Simulation summary

Formula  Symmetry  Method  Result
ordered K₁.₅Li₀.₅MgGeO₄  Pca2₁  r2SCAN+rVV10  crystallographic density Dx 3.20 g cm⁻³; energy relative to competing phases 25 meV atom⁻¹; cohesion energy 4.69 eV per atom
V4Mo3  R-3  r2SCAN meta-GGA  crystallographic density Dx 8.20 g cm⁻³; energy relative to competing phases 19 meV atom⁻¹; cohesion energy 5.19 eV per atom; N(EF) 0.91 per eV per atom
Pb2SiAs  R-3m  optB86b-vdW  crystallographic density Dx 7.79 g cm⁻³; N(EF) 0.444 per eV per atom
BO₄V  P2/c  r2SCAN+U  crystallographic density Dx 2.94 g cm⁻³; energy relative to competing phases 10 meV atom⁻¹
Dy₅Ga₂Sn₉  Immm  r2SCAN meta-GGA  crystallographic density Dx 8.39 g cm⁻³; energy relative to competing phases 52 meV atom⁻¹; N(EF) 0.37 per eV per atom
DyF₄Na  P1  r2SCAN meta-GGA  crystallographic density Dx 6.07 g cm⁻³; energy relative to competing phases -38 meV atom⁻¹
Be₃Hf₂O₇  P4̄2₁m  r2SCAN meta-GGA  crystallographic density Dx 7.60 g cm⁻³; energy relative to competing phases 131 meV atom⁻¹; cohesion energy 6.93 eV per atom
LiCaAlBi2  P3m1  HSE06 hybrid DFT  crystallographic density Dx 5.82 g cm⁻³; energy relative to competing phases 40 meV atom⁻¹